Hf₄SnC₂Sb [No. 187] by DFT-r2SCAN => mean Bader effective charge QB of Hf 1.67 e, mean Bader effective charge QB of Sn -1.00 e, mean Bader effective charge QB of C -2.28 e, mean Bader effective charge QB of Sb -1.09 e
YCrTeO₆ [No. 163] by r²SCAN+U => mean Bader effective charge QB of Y 2.36 e, mean Bader effective charge QB of Cr 1.89 e, mean Bader effective charge QB of Te 3.44 e, mean Bader effective charge QB of O -1.28 e
In₂VF₄ [No. 139] by r²SCAN+U => mean Bader effective charge QB of In 0.91 e, mean Bader effective charge QB of V 1.62 e, mean Bader effective charge QB of F -0.86 e
ThNiPH [P4/nmm] by DFT-r2SCAN => mean Bader effective charge QB of Th 1.96 e, mean Bader effective charge QB of Ni -0.11 e, mean Bader effective charge QB of P -1.17 e, mean Bader effective charge QB of H -0.68 e